Compound	Space group	Theory	Layer thickness between outermost nuclei [Å]	Layer spacing in the crystal [Å]	Shortest contact between layers [Å]
C8H4O4Zn	P21/c	r2SCAN+rVV10	10.06	9.81	2.30